First-principles data

- In5Se6 in C2/m: r2SCAN+rVV10 d$_{NN}$(In–Se) 2.78 Å
- K$_{2}$ZnPd$_{2}$O$_{6}$ in C2/m: r²SCAN d$_{NN}$(Pd–O) 2.02 Å, d$_{NN}$(Zn–O) 2.10 Å, d$_{NN}$(K–O) 2.67 Å
- MgZrAl in P$\bar{6}$2m: r²SCAN d$_{NN}$(Mg–Al) 2.80 Å, d$_{NN}$(Zr–Al) 2.97 Å
- Li$_{9}$Al$_{4}$Sn$_{5}$ in P$\bar{3}$m1: r²SCAN Li–Li nearest-neighbor distance 2.67 Å, d$_{NN}$(Al–Sn) 2.75 Å, d$_{NN}$(Li–Sn) 2.85 Å, d$_{NN}$(Li–Al) 2.91 Å